{"formula": "Ca4Au2O", "sg": "P21/m", "xc": "r2SCAN", "unit-cell parameter a [Å]": 6.721, "b lattice parameter [Å]": 6.958, "unit-cell edge length c [Å]": 8.239, "density [g/cm³]": 5.155, "mean NN distance [Å]": 2.431, "lattice angle β of the conventional cell [°]": 107.6}
{"formula": "β-dichromium nitride", "case": "+2% uniaxial strain along [1-100]", "xc": "r2SCAN", "unit-cell parameter a [Å]": 4.833, "unit-cell edge length c [Å]": 4.335, "density [g/cm³]": 6.776, "mean NN distance [Å]": 1.917, "minimum first-shell distance around Cr [Å]": 1.907, "d_max from Cr to its first coordination shell [Å]": 1.949, "expt.": "unstrained Cr2N (hexagonal, P-31m): a = 4.76, c = 4.438 Å, density 6.51 g/cm³ (theoretical density)"}
{"formula": "ZnCdHg3S2Te3", "sg": "Pm", "case": "-0.5% biaxial strain in the (001) plane", "xc": "r2SCAN", "unit-cell parameter a [Å]": 7.586, "b lattice parameter [Å]": 4.363, "unit-cell edge length c [Å]": 18.21, "density [g/cm³]": 6.827, "mean NN distance [Å]": 2.612, "minimum first-shell distance around S [Å]": 2.323}
{"formula": "Zr3Te2 (zirconium telluride)", "sg": "I4/mmm", "case": "-1.5% biaxial strain in the (001) plane", "xc": "r2SCAN+D3(BJ)", "unit-cell parameter a [Å]": 3.691, "unit-cell edge length c [Å]": 18.27, "density [g/cm³]": 7.056, "mean NN distance [Å]": 2.935, "minimum first-shell distance around Te [Å]": 2.903, "d_max from Te to its first coordination shell [Å]": 3.064}
{"formula": "In5GaSb5As", "sg": "P3m1", "case": "-0.75% biaxial strain in the (0001) plane", "xc": "r2SCAN", "unit-cell parameter a [Å]": 4.504, "unit-cell edge length c [Å]": 22.34, "density [g/cm³]": 5.616, "mean NN distance [Å]": 2.735, "minimum first-shell distance around As [Å]": 2.645, "d_max from As to its first coordination shell [Å]": 2.718}
{"formula": "ZrNbSi2Bi2", "sg": "P4mm", "case": "-1.2% uniaxial strain along [001]", "xc": "r2SCAN", "unit-cell parameter a [Å]": 3.783, "unit-cell edge length c [Å]": 8.575, "density [g/cm³]": 8.909, "mean NN distance [Å]": 2.795, "minimum first-shell distance around Si [Å]": 2.675, "d_max from Si to its first coordination shell [Å]": 2.802}
{"formula": "MgCdCo2Ni2In2", "sg": "P-4m2", "case": "at 8 GPa", "xc": "PBEsol", "unit-cell parameter a [Å]": 4.152, "unit-cell edge length c [Å]": 6.276, "density [g/cm³]": 9.235, "mean NN distance [Å]": 2.592, "minimum first-shell distance around Ni [Å]": 2.582, "d_max from Ni to its first coordination shell [Å]": 2.622}
{"formula": "silver aluminum sulfide", "sg": "Ama2", "xc": "PBEsol", "unit-cell parameter a [Å]": 7.857, "b lattice parameter [Å]": 7.946, "unit-cell edge length c [Å]": 10.68, "density [g/cm³]": 3.963, "mean NN distance [Å]": 2.291, "shortest interatomic distance involving Ag [Å]": 2.424, "expt.": "AgAlS2 (chalcopyrite, I-42d): density 3.94 g/cm³"}